{"formula": "monoclinic hafnium dioxide", "case": "Ba incorporated on the Hf sublattice adjacent to Ti incorporated on the Hf sublattice, in its lowest form at each charge", "xc": "r2SCAN meta-GGA", "remark": "the supercell may bias an open shell's anisotropy; not checked against measurements", "minimum eigenvalue of the elastic dipole tensor P(q = -3), electron chemical potential at the VBM (positive for a defect that expands the host) [eV]": 17.4, "intermediate principal value of the elastic dipole tensor (positive = expansive) for charge state -3, Fermi level at the VBM [eV]": 21.9, "largest principal value of the elastic dipole tensor in charge state -3 with the Fermi level at the VBM (positive for lattice expansion) [eV]": 44.2}
{"formula": "alpha-quartz silicon dioxide", "sg": "P3221", "case": "Au incorporated on the Si sublattice, in its lowest form at each charge", "xc": "HSEsol", "remark": "the supercell may bias an open shell's anisotropy; depends on the cell's size; not checked against measurements", "minimum principal component of the elastic dipole tensor for q = 0 (positive = expansive) [eV]": -4.0, "intermediate eigenvalue of the elastic dipole tensor in charge state 0 (positive for lattice expansion) [eV]": 7.5, "largest principal value of the elastic dipole tensor in charge state 0 (positive for lattice expansion) [eV]": 15.4}